[r²SCAN shifted to the HSE06 gap] Ba1 O8 Sn1 V2 (P-3, no. 147): refractive index at long wavelengths = 1.91, electronic permittivity = 3.66, refractive index at 589 nm = 1.96, birefringence at long wavelengths = 0.064, birefringence at 589 nm = 0.068, Abbe number = 29
[r²SCAN+rVV10 shifted to the HSE06 gap] C15H13BrCl2N2O3 (P-1, no. 2): refractive index at long wavelengths = 1.81, electronic permittivity = 3.28, refractive index at 589 nm = 1.86, birefringence at long wavelengths = 0.417, birefringence at 589 nm = 0.472, Abbe number = 20
[r²SCAN shifted to the HSE06 gap] Ca3Mn3N5 (P-1): refractive index at long wavelengths = 3.31, electronic permittivity = 11.0, refractive index at 589 nm = 2.82, birefringence at long wavelengths = 0.504, birefringence at 589 nm = 1.660, onset of direct absorption at 1 per μm = 1.35 eV
[r²SCAN shifted to the HSE06 gap] lithium gallium nitride (Li3GaN2) (Ia-3, no. 206): refractive index at long wavelengths = 2.12, electronic permittivity = 4.50, refractive index at 589 nm = 2.19, Abbe number = 23, onset of direct absorption at 1 per μm = 3.77 eV, calculated onset above band gap = 0.02 eV
[r²SCAN shifted to the HSE06 gap] Bi25 O38 (P1, no. 1): refractive index at long wavelengths = 2.30, electronic permittivity = 5.28, refractive index at 589 nm = 2.42, birefringence at long wavelengths = 0.020, birefringence at 589 nm = 0.027, onset of direct absorption at 1 per μm = 2.45 eV
[r²SCAN+rVV10 shifted to the HSE06 gap] Cl6 Cs1 In2 Y1 (R3, no. 146): refractive index at long wavelengths = 1.87, electronic permittivity = 3.51, refractive index at 589 nm = 1.94, birefringence at long wavelengths = 0.014, birefringence at 589 nm = 0.015, Abbe number = 19
[r²SCAN+U shifted to the HSE06 gap] Cr1 Mg1 Mn3 O8 (Cm, no. 8): refractive index at long wavelengths = 2.20, electronic permittivity = 4.86, refractive index at 589 nm = 2.31, birefringence at long wavelengths = 0.093, birefringence at 589 nm = 0.116, onset of direct absorption at 1 per μm = 2.65 eV
[r²SCAN+rVV10 shifted to the HSE06 gap] Ce1 Cs1 S5 Sc1 (Cmcm, no. 63): refractive index at long wavelengths = 2.48, electronic permittivity = 6.14, refractive index at 589 nm = 2.94, birefringence at long wavelengths = 0.147, birefringence at 589 nm = 0.311, onset of direct absorption at 1 per μm = 1.89 eV